DFT results

- gaseous Fe(CO)4(N2)⁺, doublet, cation of: tetracarbonyl(dinitrogen)iron: ωB97X-D3(BJ) Fe-C distance (center to ligand) 1.899 Å, Fe-N distance (center to ligand) 2.155 Å, smallest C-Fe-C angle 90 degrees, largest C-Fe-C angle 171 degrees, C-Fe-N angle 94 degrees